{"formula": "Au₇V", "sg": "Fm-3m, cubic", "xc": "HSE06", "bulk modulus B0 [GPa]": 137}
{"formula": "Sc4Zr2In2ON", "sg": "I4/mmm", "xc": "PBEsol", "bulk modulus B0 [GPa]": 123}
{"formula": "MoSi₄TiW₂", "sg": "Pm, monoclinic", "xc": "PBEsol", "bulk modulus B0 [GPa]": 219}
{"formula": "Ag₂Cu₃Ni", "sg": "P2/m, monoclinic", "xc": "SevenNet-l3i5 (machine-learned potential)", "bulk modulus B0 [GPa]": 126}
{"formula": "PRu₂SiSr", "sg": "I4mm, tetragonal", "xc": "PET-OMat-S (machine-learned potential)", "bulk modulus B0 [GPa]": 79}
{"formula": "C₂ScY₃", "sg": "R-3m, rhombohedral", "xc": "PBEsol", "bulk modulus B0 [GPa]": 65}
{"formula": "Ba₂PtZn", "sg": "Amm2, orthorhombic", "xc": "PBEsol", "bulk modulus B0 [GPa]": 24}
{"formula": "F₆NiZr", "sg": "R-3, rhombohedral", "xc": "PBEsol", "bulk modulus B0 [GPa]": 8}
{"formula": "AlMoNiW", "sg": "F-43m, cubic", "xc": "EAM (force field)", "bulk modulus B0 [GPa]": 144}
{"formula": "Cl₅Fr₂Li₃", "sg": "C2/m, monoclinic", "xc": "PBEsol", "bulk modulus B0 [GPa]": 19}
{"formula": "Nb4B2SnP", "sg": "P-6m2", "xc": "SevenNet-l3i5 (machine-learned potential)", "bulk modulus B0 [GPa]": 154}
{"formula": "Cd₇S₂Se₂Te₃", "sg": "R3m, rhombohedral", "xc": "Stillinger-Weber (force field)", "bulk modulus B0 [GPa]": 49}
{"formula": "Ga₂S₂Te₂Zn", "sg": "C2, monoclinic", "xc": "PBEsol", "bulk modulus B0 [GPa]": 41}
{"formula": "AgInTe₂", "sg": "R3m, rhombohedral", "xc": "PBEsol", "bulk modulus B0 [GPa]": 43, "expt.": "AgInTe2 (chalcopyrite, I-42d): bulk modulus 29.6 GPa"}
{"formula": "DyZr2N3", "sg": "P-3m1", "xc": "PET-OMat-S (machine-learned potential)", "bulk modulus B0 [GPa]": 206}
{"formula": "Co₂NiW", "sg": "P4/mmm, tetragonal", "xc": "MACE-MPA-0 (machine-learned potential)", "bulk modulus B0 [GPa]": 267}
{"formula": "LaHTeSe", "sg": "Pm", "xc": "rVV10", "bulk modulus B0 [GPa]": 37}
{"formula": "CdSb2", "sg": "P43212", "xc": "PET-OMAD-S+D3(BJ) (machine-learned potential)", "bulk modulus B0 [GPa]": 41}
{"formula": "AsNi₅Si", "sg": "P4/mmm, tetragonal", "xc": "HSE06", "bulk modulus B0 [GPa]": 203}
{"formula": "W2VMoC4", "sg": "R3m", "xc": "PBEsol", "bulk modulus B0 [GPa]": 363}
{"formula": "AlGaIn₂Sb₄", "sg": "P3m1, trigonal", "xc": "HSE06", "bulk modulus B0 [GPa]": 49}
{"formula": "Cd₃Hg₂Se₂Te₃", "sg": "R3m, rhombohedral", "xc": "PBEsol", "bulk modulus B0 [GPa]": 45}
{"formula": "Br₂Ca₄PSb", "sg": "P2/m, monoclinic", "xc": "PBEsol", "bulk modulus B0 [GPa]": 33}
{"formula": "CaYAuAg", "sg": "F-43m", "xc": "PBEsol", "bulk modulus B0 [GPa]": 70}
{"formula": "Ca2Ag3La", "sg": "P4/mmm", "xc": "PBEsol", "bulk modulus B0 [GPa]": 45}
{"formula": "Al₄HgSr₂Zn₃", "sg": "Amm2, orthorhombic", "xc": "PBEsol", "bulk modulus B0 [GPa]": 63}
{"formula": "Co₂PbRhY₂", "sg": "C2/m, monoclinic", "xc": "PBEsol", "bulk modulus B0 [GPa]": 121}
{"formula": "CdHgS₄Zn₂", "sg": "R3m, rhombohedral", "xc": "PBEsol", "bulk modulus B0 [GPa]": 67}
{"formula": "MgSe₃Sr₂", "sg": "P-3m1, trigonal", "xc": "PET-OMat-S (machine-learned potential)", "bulk modulus B0 [GPa]": 46}
{"formula": "Ag₂LaNi₃", "sg": "Cmmm, orthorhombic", "xc": "PBEsol", "bulk modulus B0 [GPa]": 123}
{"formula": "SSe₃V₈", "sg": "I4mm, tetragonal", "xc": "rVV10", "bulk modulus B0 [GPa]": 77}
{"formula": "AlCs₂ScTe₄", "sg": "C2, monoclinic", "xc": "PBEsol", "bulk modulus B0 [GPa]": 12}